First-principles data

| crystal | system | theory | remark | ΔE for removal of neutral I to infinity (all atoms frozen) [eV] |
|---|---|---|---|---|
| (111) face of silicon with I at a coverage of 7.8 nm⁻² substituting for H in an original termination of one H per outermost atom | recoil ejection of I from the surface, kick along the outward normal to the I atom, which has 1 I-Si bond to the surface and is outermost, 1.15 nm² cell at 0 K | PBEsol on r²SCAN geometries | the same calculation in r2SCAN missed its lab check on differences between elements' cohesive energies | 2.78 |